Simulation summary

Ru substituting for Si at the Σ9 (221)[1-10] symmetric tilt grain boundary in fluorite CoSi2, one solute atom per 1.27 nm²
functional: RPBE
remark: not checked against measurements
Rice-Wang change in work of separation per solute atom, solute at its most stable site on either fracture surface (negative if embrittling): 0.36 eV

Zr at the Σ13 (510)[001] symmetric tilt grain boundary in fcc Cu, one solute atom per 0.98 nm²
functional: RPBE
remark: only its sign in r2SCAN was checked against measurements
Rice-Wang change in work of separation per solute atom, solute at its most stable site on either fracture surface (negative if embrittling): 1.30 eV

Pd at the coincidence interface of Mo(110) with TiN(001), one solute atom per 0.84 nm², matched at 12:10 surface cells, rotated by 26.2°, TiN strained by -1.9% and -4.1%
functional: DFT-r2SCAN
remark: this method missed its lab check; an idealized interface, with no sites tried inside the TiN; the fracture surfaces are metastable
change in Griffith work of interfacial separation per solute atom (Rice-Wang, negative if embrittling), solute on the molybdenum fracture surface: -0.72 eV
change in work of separation per area for cleavage that leaves the solute on molybdenum: -0.14 J/m^2

copper on Si sites in the tetragonal MoSi₂(110) / Ta-terminated WC-type TaN(0001) coincidence interface, one solute atom per 0.71 nm², matched at 4:9 surface cells, rotated by 0.1°, TaN strained by 2.8% and 2.5%
functional: DFT-PBEsol
remark: the same calculation in r2SCAN missed its lab check; an idealized interface, with no sites tried inside the TaN; the conductor would break within itself first
effect of solute on work of separation, per solute atom, Rice-Wang (positive = cohesion-enhancing, negative = embrittling), TaN-side fracture surface carrying the solute: 0.94 eV

Co substituting for Si at the Σ5 (310)[001] symmetric tilt grain boundary in fluorite NiSi₂, one solute atom per 0.92 nm²
functional: RPBE
remark: not checked against measurements; a lower, rearranged form isn't counted; the fracture surfaces are metastable; the cut leaves faces that lie above the crystal's plain ones
ΔW_sep per solute atom (Rice-Wang), as-cleaved solute site, negative for embrittlement: 0.73 eV

bromine at the coincidence-lattice interface of copper (111) with the (0001) face of β-phase Si₃N₄, one solute atom per 0.50 nm², matched at 9:1 surface cells, rotated by 0°, Si3N4 strained by -0.3% and -0.3%
functional: DFT-r2SCAN
remark: this method missed its lab check; an idealized interface, with no sites tried inside the Si3N4; may not be fully relaxed; the conductor would break within itself first; the fracture surfaces are metastable
change in Griffith work of interfacial separation per solute atom (Rice-Wang, negative if embrittling), solute on the copper fracture surface: -3.20 eV
change in work of separation per area for cleavage that leaves the solute on copper: -1.03 J/m^2

Mn impurity at the hcp-Ru Σ13(31-40)[0001] STGB, one solute atom per 0.83 nm²
functional: DFT-r2SCAN
remark: only its sign was checked against measurements; the host has moments that may be an artifact
ΔW_sep per solute atom (Rice-Wang), as-cleaved solute site, negative for embrittlement: -0.46 eV
change in the Griffith work of interfacial separation due to the solute (solute left at the site where cleavage finds it): -0.09 J/m^2

O segregated at the Σ5 (310)[001] symmetric tilt grain boundary in fcc Au, one solute atom per 0.54 nm²
functional: DFT-r2SCAN
remark: only its sign was checked against measurements; may depend strongly on the coverage
Rice-Wang change in work of separation per solute atom, solute at its most stable site on either fracture surface (negative if embrittling): -0.88 eV
solute-induced change in work of separation, with the solute at its most stable site on either fracture surface: -0.26 J/m^2

Pd at the Ru/TiN coincidence phase boundary, (0001) plane of Ru against the Ti-terminated (111) plane of TiN, one solute atom per 1.01 nm², matched at 16:13 surface cells, rotated by 13.9°, TiN strained by 0.3% and 0.3%
functional: DFT-r2SCAN
remark: this method missed its lab check; an idealized interface, with no sites tried inside the TiN; the conductor would break within itself first
change in Griffith work of interfacial separation per solute atom (Rice-Wang, negative if embrittling), solute on the ruthenium fracture surface: -0.22 eV
change in work of separation per area for cleavage that leaves the solute on ruthenium: -0.03 J/m^2

Ag at the coincidence interface of Cu(111) with two sheets of 2H-MoS2, one solute atom per 1.04 nm², matched at 19:12 surface cells, rotated by 6.6°, MoS2 strained by -0.2% and -0.2%
functional: RPBE+D4
remark: the same calculation in r2SCAN missed its lab check; an idealized interface, with no sites tried inside the MoS2
change in Griffith work of interfacial separation per solute atom (Rice-Wang, negative if embrittling), solute on the copper fracture surface: -0.34 eV

molybdenum at the Σ9 (114)[1-10] symmetric tilt grain boundary in fcc iridium, one solute atom per 1.25 nm²
functional: DFT-r2SCAN
remark: only its sign was checked against measurements; the parted cell's thin grains changed as it relaxed
Rice-Wang change in work of separation per solute atom, solute at its most stable site on either fracture surface (negative if embrittling): -0.03 eV
solute-induced change in work of separation, with the solute at its most stable site on either fracture surface: 0.00 J/m^2

Ta substituting for Al at the Σ3 (111)[1-10] symmetric tilt grain boundary in CsCl-type NiAl, one solute atom per 0.57 nm²
functional: DFT-PBEsol
remark: not checked against measurements; the fracture surfaces are metastable
Rice-Wang change in work of separation per solute atom, solute at its most stable site on either fracture surface (negative if embrittling): 0.10 eV

Co substituting for Si at the coincidence interface of tetragonal MoSi2(110) with Ti-terminated TiN(111), one solute atom per 0.71 nm², matched at 4:9 surface cells, rotated by 0.1°, TiN strained by 0.9% and 0.6%
functional: RPBE
remark: the same calculation in r2SCAN missed its lab check; an idealized interface, with no sites tried inside the TiN; the conductor would break within itself first
effect of solute on work of separation, per solute atom, Rice-Wang (positive = cohesion-enhancing, negative = embrittling), TiN-side fracture surface carrying the solute: 0.54 eV

Ir at the coincidence interface of Cu(111) with N-terminated TiN(111), one solute atom per 0.66 nm², matched at 4:3 surface cells, rotated by 30°, TiN strained by -2.4% and -2.4%
functional: RPBE
remark: the same calculation in r2SCAN missed its lab check; an idealized interface, with no sites tried inside the TiN
change in Griffith work of interfacial separation per solute atom (Rice-Wang, negative if embrittling), solute on the copper fracture surface: 0.15 eV

Ru(0001)/β-Si₃N₄(0001) CSL heterointerface containing Fe, one solute atom per 1.58 nm², matched at 25:3 surface cells, rotated by 30°, Si3N4 strained by 2.6% and 2.6%
functional: RPBE
remark: the same calculation in r2SCAN missed its lab check; an idealized interface, with no sites tried inside the Si3N4; the fracture surfaces are metastable; includes a transfer of charge that parted faces wouldn't have
effect of solute on work of separation, per solute atom, Rice-Wang (positive = cohesion-enhancing, negative = embrittling), Si₃N₄-side fracture surface carrying the solute: 0.83 eV

Mn_Al at the CSL interface between Al₃Sc(111) and bilayer graphene, one solute atom per 0.87 nm², matched at 3:16 surface cells, rotated by 30°, graphene strained by 1.8% and 1.8%
functional: r2SCAN+rVV10
remark: the same calculation in r2SCAN missed its lab check; an idealized interface, with no sites tried inside the graphene
effect of solute on work of separation, per solute atom, Rice-Wang (positive = cohesion-enhancing, negative = embrittling), Al₃Sc-side fracture surface carrying the solute: 0.03 eV
ΔW_sep/A, solute on the Al₃Sc fracture surface: 0.01 J/m^2

Rh at a Σ = 7 (321)[-111] symmetric tilt boundary in BCC Mo, one solute atom per 0.93 nm²
functional: RPBE
remark: only its sign in r2SCAN was checked against measurements
Rice-Wang change in work of separation per solute atom, solute at its most stable site on either fracture surface (negative if embrittling): -0.20 eV

interstitial B at the coincidence interface of RuAl(110) with O-terminated α-quartz SiO₂(0001), one solute atom per 1.26 nm², matched at 10:6 surface cells, rotated by 0°, SiO2 strained by 1.1% and -1%
functional: RPBE
remark: the same calculation in r2SCAN missed its lab check; an idealized interface, with no sites tried inside the SiO2; the partner has distorted; the fracture surfaces are metastable; a lower, rearranged form isn't counted; the host has moments that may be an artifact; the interface was relaxed in a higher electronic state; on the faces it's nearly two separate defects; the conductor would break within itself first; the bare oxygen-rich face may have a lower form
effect of solute on work of separation, per solute atom, Rice-Wang (positive = cohesion-enhancing, negative = embrittling), RuAl-side fracture surface carrying the solute: -0.57 eV

Ag at the Rh/TiN coincidence phase boundary with (111) planes facing each other and Ti-terminated TiN, one solute atom per 1.00 nm², matched at 16:13 surface cells, rotated by 13.9°, TiN strained by -0.4% and -0.4%
functional: DFT-r2SCAN
remark: this method missed its lab check; an idealized interface, with no sites tried inside the TiN; the conductor would break within itself first
effect of solute on work of separation, per solute atom, Rice-Wang (positive = cohesion-enhancing, negative = embrittling), TiN-side fracture surface carrying the solute: -0.89 eV
ΔW_sep/A, solute on the TiN fracture surface: -0.14 J/m^2

Σ5 (210)[001] symmetric tilt coincidence-site-lattice boundary in CsCl-type RuAl with Cu occupying the Ru site, one solute atom per 1.19 nm²
functional: DFT-PBEsol
remark: not checked against measurements
ΔW_sep per solute atom (Rice-Wang), as-cleaved solute site, negative for embrittlement: -0.05 eV

phosphorus at the coincidence-lattice interface between the (110) face of Mo and the (0001) face of Ti, one solute atom per 1.05 nm², matched at 15:14 surface cells, rotated by 0.4°, Ti strained by 1.4% and -0.6%
functional: DFT-PBEsol
remark: the same calculation in r2SCAN missed its lab check; an idealized interface, with no sites tried inside the Ti; the partner has distorted
change in Griffith work of interfacial separation per solute atom (Rice-Wang, negative if embrittling), solute on the titanium fracture surface: 0.69 eV

Ru-for-Sc substitution at the CSL interface of Al₃Sc(111) and N-terminated TiN(111), one solute atom per 0.87 nm², matched at 1:4 surface cells, rotated by 0°, TiN strained by -3.4% and -3.4%
functional: RPBE
remark: the same calculation in r2SCAN missed its lab check; an idealized interface, with no sites tried inside the TiN; the conductor would break within itself first
effect of solute on work of separation, per solute atom, Rice-Wang (positive = cohesion-enhancing, negative = embrittling), Al₃Sc-side fracture surface carrying the solute: -0.60 eV

W on the Al site at the coincidence interface between RuAl(110) and Ti-terminated TiN(111), one solute atom per 1.64 nm², matched at 13:21 surface cells, rotated by 11.3°, TiN strained by 1.7% and -1.2%
functional: DFT-r2SCAN
remark: this method missed its lab check; an idealized interface, with no sites tried inside the TiN; the conductor would break within itself first
effect of solute on work of separation, per solute atom, Rice-Wang (positive = cohesion-enhancing, negative = embrittling), RuAl-side fracture surface carrying the solute: -0.24 eV
ΔW_sep/A, solute on the RuAl fracture surface: -0.02 J/m^2

Co replacing W at the (112)[1-10] STGB in C11b WSi₂, one solute atom per 0.82 nm²
functional: DFT-PBEsol
remark: not checked against measurements
Rice-Wang change in work of separation per solute atom, solute at its most stable site on either fracture surface (negative if embrittling): -1.35 eV